When I substituting for Se (site 3 of 3) in Ta2SSe3 in P3m1 (1 in 12) is calculated with PBE+D3(BJ), the near-Fermi-level density of states (DOS, window half-width ≈ 0.4 eV) is 0.544 states/eV per atom.

We ran DFT-LDA on δ-molybdenum mononitride in P6₃mc, #186 and found that its near-Fermi-level density of states (DOS, window half-width ≈ 0.4 eV) is 0.397 states/eV per atom.

When Zn substituting for Co in C15 TaCo₂ in Fd3̄m, #227 (1 in every 16 substituted) is calculated with SCAN, the near-Fermi-level density of states (DOS, window half-width ≈ 0.4 eV) is 0.968 states/eV per atom, the spin polarization ratio near the Fermi energy is 12.76 % and the maximum site-projected spin moment is 1.357 μ_B.

When K substituting for Rb in RbFe2As2 in I4/mmm (1 in 5) is calculated with DFT (PBEsol), the near-Fermi-level density of states (DOS, window half-width ≈ 0.4 eV) is 0.780 states/eV per atom, the spin polarization ratio near the Fermi energy is -54.21 %, the total spin moment per cell is 7.056 μ_B and the maximum site-projected spin moment is 1.221 μ_B.

When HfZr₂N₃ in P3̄m1, #164 is calculated with PBE+SOC, the near-Fermi-level density of states (DOS, window half-width ≈ 0.4 eV) is 0.304 states/eV per atom.

We ran vdW-DF-C09 on AgCu₂Al₂ in R3m, #160 and found that its near-Fermi-level density of states (DOS, window half-width ≈ 0.4 eV) is 0.315 states/eV per atom.

When neutral interstitial Ge in Si₃GeSn₂ in P3m1, #156 (periodic cell with 24 atoms) is calculated with DFT (PBEsol), the near-Fermi-level density of states (DOS, window half-width ≈ 0.4 eV) is 0.209 states/eV per atom.

When Bi substituting for Ti in TiTaCN in R3m, #160 (1 in every 13 substituted) is calculated with DFT-LDA, the near-Fermi-level density of states (DOS, window half-width ≈ 0.4 eV) is 0.326 states/eV per atom.

We ran DFT-LDA on Ga substituting for Sn in ordered Sn₀.₂₅Si₀.₇₅ in Pmma, #51 (with 12.5% gallium) and found that its near-Fermi-level density of states (DOS, window half-width ≈ 0.4 eV) is 0.109 states/eV per atom.

When a neutral N vacancy (next to 2 Mo and 4 W) in ordered W₀.₅Mo₀.₅N in Pmm2, #25 (periodic cell with 32 atoms) is calculated with DFT-LDA, the near-Fermi-level density of states (DOS, window half-width ≈ 0.4 eV) is 0.446 states/eV per atom.

When As substituting for Si in C40 niobium disilicide in P6₄22, #181 (with 5.56% arsenic) is calculated with optB88-vdW, the near-Fermi-level density of states (DOS, window half-width ≈ 0.4 eV) is 0.329 states/eV per atom.

We ran vdW-DF2 on BaPbNb2O6 in P4/mmm and found that its near-Fermi-level density of states (DOS, window half-width ≈ 0.4 eV) is 0.290 states/eV per atom.

When Ta substituting for Nb (next to 3 S and 3 Se) in NbMoSSe₃ in P3m1, #156 (with 25% tantalum) is calculated with PBE+D3(BJ), the near-Fermi-level density of states (DOS, window half-width ≈ 0.4 eV) is 0.370 states/eV per atom.

We ran r²SCAN+D3(BJ) on Mo3ReS8 in Imm2 and found that its near-Fermi-level density of states (DOS, window half-width ≈ 0.4 eV) is 0.228 states/eV per atom.

We ran r²SCAN+rVV10 on TaWC₂ in Pmm2, #25 and found that its near-Fermi-level density of states (DOS, window half-width ≈ 0.4 eV) is 0.531 states/eV per atom.

When a neutral Ga vacancy in strontium digallide (SrGa₂) in P6/mmm, #191 (periodic cell with 24 atoms) is calculated with TPSS, the near-Fermi-level density of states (DOS, window half-width ≈ 0.4 eV) is 0.460 states/eV per atom.